hydroxylated m-HfO₂(1̄11) slab with 2.3 singly coordinated and 2.3 bridge-bonded OH groups per nm² of surface, O atom (in C7H12NOZr; bonded to H and Zr, and to Hf of the surface) of the adsorbed product of the step O-Zr(C5H5)(NMe2)2* + H2O → O-Zr(C5H5)(NMe2)(OH)* + HNMe2 (earlier: ZrCp(NMe2)3 binds at O-H and loses NMe2 as HNMe2), coverage 0.76 × 10¹⁴ cm⁻² | HSE06 ΔSCF on r2SCAN+rVV10 geometries (remark: its lab check passed, but had no case like this; the product may have lower forms) | BE(O 1s) relative to E_vac of the surface prior to adsorption (single-line experimental calibration) 537.19 eV | XPS chemical shift of O 1s from the substrate component 2.00 eV